Calculations on VTi2SiC4 in No. 156 with PBEsol yield a bulk modulus K of 191 GPa.
With r²SCAN, we obtain for MnAlH6 in No. 148 (remark: doubtful: it relaxed to a cell whose proportions differ from the given one's by over 8%) a bulk modulus K of 21 GPa.
With r²SCAN, we obtain for BaLu2O3 in No. 164 a bulk modulus K of 80 GPa.
With r²SCAN, we obtain for CaTiO3 in R-3 a bulk modulus K of 151 GPa. In experiments on CaTiO3 (perovskite, Pnma), the bulk modulus is 177 GPa (isotropic aggregate).
With PBEsol, we obtain for Hg3ZnSe2Te2 in No. 38 a bulk modulus K of 48 GPa.
With Stillinger-Weber (force field), we obtain for Hg2Zn3SSe4 in R3m a bulk modulus K of 64 GPa.
With HSE06, we obtain for MgHfZnGa in No. 47 a bulk modulus K of 92 GPa.
With Stillinger-Weber (force field), we obtain for CdZn5Te6 in No. 160 a bulk modulus K of 50 GPa.
Calculations on MgTiPt6 in P4/mmm with HSE06 yield a bulk modulus K of 233 GPa.
Calculations on CsRb4I4Cl in No. 71 with PET-OMAD-S (machine-learned potential) yield a bulk modulus K of 11 GPa.
Calculations on Sr6Pb2SO in Fm-3m with AM05 yield a bulk modulus K of 36 GPa.
Calculations on BaAg2Se2 in I4/mmm with PET-OMAD-S (machine-learned potential) yield a bulk modulus K of 53 GPa.
With SevenNet-l3i5 (machine-learned potential), we obtain for Ba2AuCu in No. 225 a bulk modulus K of 24 GPa.
With PET-MAD-S 1.6 (machine-learned potential), we obtain for IrAgCu6 in P4/mmm a bulk modulus K of 150 GPa.
Calculations on InGa5AlAs7 in No. 160 with PBEsol yield a bulk modulus K of 67 GPa.
With PBEsol, we obtain for FeWF6 in No. 225 a bulk modulus K of 90 GPa.
With PBEsol, we obtain for Ti2IrAl3 in R-3m a bulk modulus K of 157 GPa.
With HSE06, we obtain for CaIr2SiGe in No. 107 a bulk modulus K of 143 GPa.
With PBEsol, we obtain for Mg2LaPd2 in No. 139 a bulk modulus K of 76 GPa.
Calculations on YSi2TaS8 in I-4m2 with MACE-MPA-0 (machine-learned potential) yield a bulk modulus K of 71 GPa.
Calculations on FeAg2Cu in No. 123 with PBEsol yield a bulk modulus K of 141 GPa.
Calculations on TlGa3Al2As6 in No. 156 with PBEsol yield a bulk modulus K of 64 GPa.
Calculations on Ta3Ru in P4/mmm with PET-OMAD-S (machine-learned potential) yield a bulk modulus K of 216 GPa.
Calculations on La3SnO in No. 221 with PET-OMAD-S (machine-learned potential) yield a bulk modulus K of 68 GPa.